Calculated properties

tetragonal RuAl8 (No. 139), (1 1 0) surface plane, film thickness 11.9 Å | r²SCAN+SOC | surface energy: 1.2 J/m²
rhombohedral EuOF, (0001) surface plane, film thickness 12.8 Å | PET-OMat-S (machine-learned potential) | surface energy: 0.8 J/m²
Ru2CoNi (R-3m), (11-20) surface, 3.9 Å film | PBEsol | surface energy: 3.0 J/m²
monoclinic Y2NiF8 (No. 12), (1 1 0) surface plane, film thickness 11.0 Å | HSE06 | surface energy: 1.0 J/m²
rhombohedral MgAgCl3 (No. 148), (11-20) surface plane, film thickness 9.7 Å | r2SCAN | surface energy: 0.3 J/m²
orthorhombic CoNi (No. 62), (0 0 1) surface plane, film thickness 9.9 Å | r²SCAN+rVV10 (remark: doubtful: it includes the strain energy of another functional's geometry) | surface energy: 3.1 J/m²
Cd3Hg2STe4 (P1), (010) surface, 6.7 Å film | vdW-DF2 (remark: doubtful: it includes the strain energy of another functional's geometry) | surface energy: 0.2 J/m²
tetragonal La2Cr2CSi2 (No. 139), (1 0 0) surface plane, film thickness 7.9 Å | SevenNet-0 (machine-learned potential) | surface energy: 0.8 J/m²
tetragonal Zn2PAt (No. 122), (1 1 0) surface plane, film thickness 8.5 Å | PBEsol | surface energy: 0.4 J/m²
hexagonal ZrPtSi (No. 189), (10-10) surface plane, film thickness 9.5 Å | PBEsol | surface energy: 2.3 J/m²
monoclinic RuP4, (0 1 0) surface plane, film thickness 7.0 Å | HSE06 | surface energy: 2.0 J/m²
tetragonal Zr2Si (No. 139), (1 0 0) surface plane, film thickness 9.7 Å | r²SCAN+SOC | surface energy: 1.9 J/m²
CaPtGe (P-62m), (10-10) surface, 18.2 Å film | HSE06 (remark: doubtful: it includes the strain energy of another functional's geometry) | surface energy: 1.0 J/m²
SrRhGa (P4/nmm), (101) surface, 11.2 Å film | LDA (remark: doubtful: it includes the strain energy of another functional's geometry) | surface energy: 1.2 J/m²
FeAs4 (C2/m), (001) surface, 4.6 Å film | PBEsol | surface energy: 1.0 J/m²
trigonal CsPbBiCl6 (No. 149), (11-20) surface plane, film thickness 11.0 Å | HSE06 | surface energy: 0.1 J/m²
In3BAs2Sb2 (Cm), (010) surface, 8.4 Å film | r2SCAN | surface energy: 0.4 J/m²
tetragonal MgPd5Al4 (No. 123), (1 1 0) surface plane, film thickness 6.4 Å | HSEsol (remark: doubtful: it includes the strain energy of another functional's geometry) | surface energy: 1.5 J/m²
Cd2Hg2ZnS5 (Cm), (010) surface, 6.1 Å film | r2SCAN | surface energy: 0.4 J/m²
tetragonal UAsS (No. 129), (1 0 0) surface plane, film thickness 9.5 Å | PBEsol+SOC (remark: doubtful: the cells may be in different spin or electronic states, so their differences needn't come from the stated change) | surface energy: 1.3 J/m²
tetragonal Zr4AlAs (No. 124), (1 0 1) surface plane, film thickness 6.3 Å | HISS (remark: doubtful: it includes the strain energy of another functional's geometry) | surface energy: 1.9 J/m²
trigonal BaCoO2 (No. 152), (10-10) surface plane, film thickness 16.4 Å | r2SCAN | surface energy: 0.7 J/m²
tetragonal ZrTiO4 (No. 113), (1 0 0) surface plane, film thickness 7.1 Å | LDA (remark: doubtful: it includes the strain energy of another functional's geometry) | surface energy: 1.3 J/m²
trigonal AuSnAs (No. 156), (11-20) surface plane, film thickness 7.8 Å | SevenNet-0 (machine-learned potential) | surface energy: 0.3 J/m²
monoclinic CsAg3Se2 (No. 12), (1 0 0) surface plane, film thickness 22.8 Å | r2SCAN | surface energy: 0.5 J/m²
MgCuSb (P63mc), (10-10) surface, 15.0 Å film | r²SCAN+SOC (remark: doubtful: it includes the strain energy of another functional's geometry) | surface energy: 0.9 J/m²
monoclinic K5AuCl4 (No. 12), (1 0 0) surface plane, film thickness 12.9 Å | HSE12s+SOC (remark: doubtful: it includes the strain energy of another functional's geometry) | surface energy: 0.3 J/m²
rhombohedral Sc4Pd2Al (No. 166), (0001) surface plane, film thickness 14.7 Å | HSE06 (remark: doubtful: it includes the strain energy of another functional's geometry) | surface energy: 1.0 J/m²
tetragonal RuCu2Al3 (No. 123), (1 1 0) surface plane, film thickness 12.8 Å | HSE06 (remark: doubtful: it includes the strain energy of another functional's geometry) | surface energy: 1.6 J/m²
trigonal Co2PtTe6 (No. 162), (11-20) surface plane, film thickness 13.4 Å | BEEF-vdW (remark: doubtful: it includes the strain energy of another functional's geometry) | surface energy: 0.7 J/m²
hexagonal Ti6Bi2P (No. 189), (10-10) surface plane, film thickness 6.3 Å | HSEsol+SOC (remark: doubtful: it includes the strain energy of another functional's geometry) | surface energy: 1.4 J/m²
tetragonal HfZr3NbN5 (No. 107), (1 1 0) surface plane, film thickness 9.0 Å | optPBE-vdW (remark: doubtful: it includes the strain energy of another functional's geometry) | surface energy: 1.5 J/m²